crystal & space group & system & theory & remark & result \\
\hline
GaAlSeS & P3m1 & -3% biaxial strain in (0001), no Poisson relaxation & PBEsol+D3(BJ) & - & theoretical lowest direct bandgap 2.030 eV \\
PtIn$_{2}$ & Fm-3m & [110] axis strained by +2.25%, remaining dimensions unchanged & DFT-HSE06 & - & DOS near E$_{F}$ (about ±0.2 eV) 0.338 states/eV per atom; average Fermi velocity 12.93 10⁵ m/s; strain energy per atom 5.517 meV/atom; σ$_{uniaxial}$ (tensile > 0) 3.550 GPa \\
TiPtNiZn & I-4m2 & -1.5% uniaxial strain along [100] & vdW-DF-cx & doubtful: the average over energy may be far from the value at the Fermi level itself, and can even change the other way & DOS near E$_{F}$ (about ±0.2 eV) 0.597 states/eV per atom \\
kesterite Cu$_{2}$ZnSnS$_{4}$ & - & +1.2% isotropic strain within the (001) plane & PBEsol+D3(BJ) & - & strain energy per atom 1.500 meV/atom; direction-averaged in-plane stress σ$_{ip}$ (positive for tension) 1.001 GPa \\
HfZrSbP & R3m & - & DFT-HSE06 & - & theoretical bandgap 0.00 eV \\
Cd$_{3}$HgSb$_{4}$AsP$_{3}$ & Cm & - & rSCAN & doubtful: it includes the strain energy of another functional's geometry & formation energy referenced to the R3m phases of Cd$_{3}$HgSb$_{4}$As$_{4}$ and Cd$_{3}$HgSb$_{4}$P$_{4}$ 2.919 meV/atom \\
cubic KTaO$_{3}$ & - & input structure in space group P4mm & DFT-r2SCAN & doubtful: the cell's symmetry or starting geometry may have kept it from a lower structure & energy relative to the Pm-3m phase 0.00 meV/atom \\
Ba$_{3}$HfTi$_{2}$O$_{9}$ & P-3m1 & - & r2SCAN+D3(BJ)-ATM & - & average electron effective mass 0.69 m₀ \\